Computed values

Sn3Ge5C2 (space group Imm2), (100) surface, 7.7 Å film by GGA-PBEsol → workfunction 4.40 eV